Crystal & Symmetry & Method & Remark & Result \\
\hline
TaP2Se6 & R3 & r2SCAN+rVV10 & - & permittivity at 633 nm (ε1) 12; permittivity at 633 nm (ε2) 11 \\
Ni$_5$AsSe$_2$ & I4/mmm & r2SCAN+rVV10 & - & mean Bader basin volume (Ni) 10.8 Å³; mean Bader basin volume (As) 14.0 Å³; mean Bader basin volume (Se) 23.6 Å³ \\
PrRu2B2 & Fddd & r2SCAN meta-GGA & - & field gradient Vzz (Ru) 12.2 ×10²¹ V/m²; field gradient's asymmetry (Ru) 0.56; quadrupole coupling size (Ru) 136 MHz; highest NQR line (Ru) 38.7 MHz; field gradient Vzz (B) -1.10 ×10²¹ V/m²; field gradient's asymmetry (B) 0.73 \\
PtS2 & R-3m & r2SCAN+rVV10 shifted to the HSE06 gap & - & refractive index at long wavelengths 3.34; electronic permittivity 11.2; refractive index at 589 nm 4.21; birefringence at long wavelengths 0.600; birefringence at 589 nm 0.492; onset of direct absorption at 1 per μm 2.02 eV \\
Sr$_2$MgPt & R3m & r2SCAN+rVV10 & metallic, and in good metals electrons carry most of the heat & bulk over shear modulus 2.80; longitudinal sound speed 2.78 km/s; transverse sound speed 1.37 km/s; mean sound speed 1.53 km/s; Debye temperature 140 K; minimum lattice thermal conductivity 0.29 W/(m K) \\
La$_2$Au$_3$ZnIn$_4$ & P$\bar{4}$m2 & r2SCAN meta-GGA & - & states at the Fermi level per eV per atom of its element (La 5d) 0.87; states at the Fermi level per eV per atom of its element (La 4f) 0.11; states at the Fermi level per eV per atom of its element (Au 5d) 0.088; states at the Fermi level per eV per atom of its element (Zn 3d) 0.009; states at the Fermi level per eV per atom of its element (In 5s) 0.034; states at the Fermi level per eV per atom of its element (In 5p) 0.43 \\
Ba$_2$AgSb$_2$ & C2/m & r2SCAN+rVV10 & - & field gradient Vzz (Ag) 15.4 ×10²¹ V/m²; field gradient's asymmetry (Ag) 0.29 \\
La$_2$ZnMnO$_6$ & P2$_1$/c & r2SCAN+U & - & largest spin moment within a sphere 2.62 μB; best other order less best altermagnet -1.3 meV per magnetic atom \\
Eu2Pt2In & C2/c & r2SCAN meta-GGA & - & elastic constant (C44) 26.6 GPa; elastic constant (C55) 33.5 GPa; elastic constant (C66) 31.1 GPa; elastic constant (C15) -9.9 GPa; elastic constant (C25) 1.2 GPa; elastic constant (C35) -5.1 GPa \\
Cd$_2$PdO$_4$ & Pbam & r2SCAN meta-GGA & - & electron density of states mass 3.1 m_e; effective density of conduction states at 300 K 1.4e+20 per cm³; distance to the next conduction band 0.00 eV; hole mass 1.3 m_e; hole density of states mass 1.4 m_e; effective density of valence states at 300 K 4.2e+19 per cm³ \\
TaMoPd4 & Pmmm & r2SCAN meta-GGA & - & elastic constant (C11) 360 GPa; elastic constant (C12) 206 GPa; elastic constant (C13) 115 GPa; elastic constant (C22) 322 GPa; elastic constant (C23) 191 GPa; elastic constant (C33) 393 GPa \\
CsAuSnS$_3$ & C2/m & r2SCAN+rVV10 & - & mean Bader basin volume (Cs) 39.9 Å³; mean Bader basin volume (Au) 29.4 Å³; mean Bader basin volume (Sn) 17.9 Å³; mean Bader basin volume (S) 31.3 Å³ \\